Formula; Case; Functional; Remark; Ea(from adsorbed state, 250 °C) in the Arrhenius rate law [eV]; log10 of the rate constant from the adsorbed state in s⁻¹ at 250 °C; log10 of the fraction of impinging molecules that react at 250 °C
amorphous SiO2 with 4.1 OH per nm²; "reaction O-[C5H13O2Si]* + Hf(MeCp)2Me(OMe) → O-Hf(MeCp)2(OMe)* + [C5H13O2Si]Me (Hf(MeCp)2Me(OMe) = methoxo(methyl)bis(methylcyclopentadienyl)hafnium) at a full inhibitor layer of trimethoxy(propyl)silane (bound by Si(nPr)(OMe)3 + H* → SiC5H13O2* + CH4O; 2.8 per nm²), 1.45 nm² cell, gas at 10 Pa"; transition-state theory on HSE06-D3(BJ)//r2SCAN+rVV10; "not checked against measurements; from a constrained structure, not a true saddle; one patch of a glass that a learned potential made; the slab has a lower form; with estimated vibrations"; 4.07; -28.1; -40.7